Computed values

NaSi2 (P4_132, #213), neutral V_Na defect, cell size N_atoms = 24 by DFT (r2SCAN) -> mean outward shift of the defect site's first shell of neighbours -0.012 Å, largest shift of a host atom 0.116 Å
O2Si (Imma, #74), neutral V_Si defect, cell size N_atoms = 36 by DFT-PBE -> mean outward shift of the defect site's first shell of neighbours -0.024 Å, largest shift of a host atom 0.870 Å
CdO8Rh4Zn (F-43m, #216), neutral V_O defect (next to 1 Cd and 3 Rh), cell size N_atoms = 28 by DFT-PBEsol -> mean outward shift of the defect site's first shell of neighbours -0.240 Å, largest shift of a host atom 0.623 Å
zinc-blende AsGa (F-43m, #216), neutral V_As defect, cell size N_atoms = 54 by DFT-PBE -> mean outward shift of the defect site's first shell of neighbours -0.126 Å, largest shift of a host atom 0.483 Å
C2SiSn (P3m1, #156), neutral V_Si defect (site 1 of 3), cell size N_atoms = 36 by DFT-PBEsol -> mean outward shift of the defect site's first shell of neighbours 0.358 Å, largest shift of a host atom 0.497 Å
GeNi2O4 (Fd-3m, #227), neutral V_Ni defect, cell size N_atoms = 28 by DFT-PBEsol -> mean outward shift of the defect site's first shell of neighbours 0.088 Å, largest shift of a host atom 0.127 Å
Pt3Se5Te (P3m1, #156), neutral V_Se defect (site 1 of 5), cell size N_atoms = 36 by PBE+D3(BJ) -> mean outward shift of the defect site's first shell of neighbours 0.006 Å, largest shift of a host atom 0.128 Å
GeMoSi7W3 (Pm, #6), neutral V_Si defect (site 6 of 7), cell size N_atoms = 24 by DFT (r2SCAN) -> mean outward shift of the defect site's first shell of neighbours -0.018 Å, largest shift of a host atom 0.112 Å